Simulation summary

formula & method & remark & energy penalty for substitutional occupancy by N relative to its most stable state there [eV] & ΔE(N_i) relative to the most stable N state there [eV] \\
\hline
diffusion of N along the (202̄1)[12̄10] symmetric tilt GB in hcp Ru & RPBE & the same calculation in r2SCAN missed its lab check & 1.43 & 0.00 \\